r2SCAN meta-GGA predicts that Sc3TiTa3N8 (R-3m, no. 166) has an electrons per atom (filled shells, Sc 3d) of 1.5, a band centre from the Fermi level (filled shells, Sc 3d) of -4.25 eV, an electrons per atom (filled shells, Ti 3d) of 2.3, a band centre from the Fermi level (filled shells, Ti 3d) of -4.68 eV, an electrons per atom (filled shells, Ta 5d) of 3.0 and a band centre from the Fermi level (filled shells, Ta 5d) of -4.85 eV.

r²SCAN+rVV10 predicts that C24H20Mn3N10O10 (P-1) has an electrons per atom (filled shells, N 2p) of 3.3, a band centre from the valence band top (filled shells, N 2p) of -5.46 eV, an electrons per atom (filled shells, H 1s) of 0.6 and a band centre from the valence band top (filled shells, H 1s) of -7.31 eV.